DFT results

gaseous NiCpH (name: (cyclopentadienyl)hydridonickel) was studied in ωB97X-D3(BJ), where its zero-point energy equals 2.442 eV.
Within r2SCAN, gallium arsenide (GaAs) [F-43m] (uniaxial tension along [100] superimposed on a constant hydrostatic pressure of 4 GPa, other stress components relaxed, stress and strain relative to the hydrostatic state) is found to have a transverse strain (perpendicular to the load and to [010], at 30% tensile strain) of -6.6 % and a transverse strain (perpendicular to the load and to [010], at 32.5% tensile strain) of -7.4 %.